Computed values

AM05 run on YZr₂N₃ (space group No. 139), -0.5% biaxial strain in the (001) plane finished: density of states within about 0.2 eV of the Fermi level = 0.261 states/eV per atom, energy relative to the unstrained cell = 1.283 meV/atom, mean in-plane stress, positive in tension = -2.878 GPa
LDA run on Co2NiAl3 (space group C2/m), -1.5% biaxial strain in the (001) plane finished: density of states within about 0.2 eV of the Fermi level = 0.424 states/eV per atom
r2SCAN run on IrNiSi₄ (space group No. 123) finished: density of states within about 0.2 eV of the Fermi level = 0.174 states/eV per atom
LDA run on orthorhombic copper germanium selenide, +1% biaxial strain in the (010) plane, other dimensions held finished: density of states within about 0.2 eV of the Fermi level = 0.168 states/eV per atom
r²SCAN+SOC run on C15 TaV₂ (space group No. 227), -3% uniaxial strain along [110], other dimensions held finished: density of states within about 0.2 eV of the Fermi level = 1.206 states/eV per atom, energy relative to the unstrained cell = 11.65 meV/atom, uniaxial stress, positive in tension = -8.643 GPa
r²SCAN+SOC run on BaSnZnSb2 (space group Cmc21), at 3 GPa finished: density of states within about 0.2 eV of the Fermi level = 0.116 states/eV per atom
r²SCAN+rVV10 run on NiSe₂ (nickel diselenide) (space group No. 164), -2.4% biaxial strain in the (0001) plane finished: density of states within about 0.2 eV of the Fermi level = 0.449 states/eV per atom, mean Fermi velocity = 4.848 10⁵ m/s, energy relative to the unstrained cell = 13.07 meV/atom, mean in-plane stress, positive in tension = -4.745 GPa
r²SCAN+SOC run on Au₂Ag₂Al (space group No. 139), on the lattice of Pd2Ag2Al finished: density of states within about 0.2 eV of the Fermi level = 0.250 states/eV per atom
PBEsol run on Mg₃PtZn₂ (space group No. 123) finished: density of states within about 0.2 eV of the Fermi level = 0.289 states/eV per atom, elastic constant C11 = 75.23 GPa, elastic constant C12 = 84.34 GPa, elastic constant C13 = 54.36 GPa, elastic constant C33 = 111.8 GPa, elastic constant C44 = 60.65 GPa
AM05 run on Y₂AuGe (space group No. 38) finished: density of states within about 0.2 eV of the Fermi level = 0.528 states/eV per atom, mean Fermi velocity = 3.343 10⁵ m/s
HSE06 run on Ir₂Ag (space group No. 139) finished: density of states within about 0.2 eV of the Fermi level = 0.467 states/eV per atom, mean Fermi velocity = 5.710 10⁵ m/s
rSCAN run on LaZnN (space group P42/mmc) finished: density of states within about 0.2 eV of the Fermi level = 0.515 states/eV per atom